{"formula": "GaN–Y0.6Be0.4O1.3 interface", "xc": "r2SCAN with hybrid band edges", "remark": "a learned potential made the glass; this method failed a lab check: barrier for electrons", "conduction band offset (CBO, the insulator minus the semiconductor) [eV]": 1.764}
{"formula": "Pd5B2 on GaN(10-10)", "xc": "r2SCAN with HSE06 band edges", "remark": "this method failed its lab check", "n-type Schottky barrier [eV]": 0.91, "p-type Schottky barrier [eV]": 2.25}
{"formula": "SiGe(100) with a ScCo overlayer", "xc": "r2SCAN with HSE06 band edges", "remark": "this method failed its lab check", "n-type Schottky barrier [eV]": 0.34, "p-type Schottky barrier [eV]": 0.70}
{"formula": "AlGaAs2(100) [zincblende (110)] covered by PdHg(110)", "xc": "r2SCAN+rVV10 with HSE06 band edges", "remark": "this method failed a lab check: a barrier's change between two metals on one substrate", "n-type Schottky barrier [eV]": 1.05, "p-type Schottky barrier [eV]": 0.70}
{"formula": "NbB on AlGaN2(000-1)", "xc": "r2SCAN with HSE06 band edges", "remark": "this method failed its lab check", "n-type Schottky barrier [eV]": 0.92, "p-type Schottky barrier [eV]": 3.27}
{"formula": "sinoite-structured Si2N2O(110) covered by Ag(001)", "xc": "r2SCAN+rVV10 with HSE06 band edges", "n-type Schottky barrier [eV]": 4.24}
{"formula": "ScN(100) covered by Nb4N5(001)", "xc": "r2SCAN+rVV10 with HSE06 band edges", "remark": "this method failed a lab check: a barrier's change between two metals on one substrate", "n-type Schottky barrier [eV]": 0.01, "p-type Schottky barrier [eV]": 0.92}
{"formula": "YB2 on O-terminated diamond(001)", "xc": "r2SCAN with HSE06 band edges", "remark": "this method failed its lab check", "n-type Schottky barrier [eV]": 4.72, "p-type Schottky barrier [eV]": 0.58}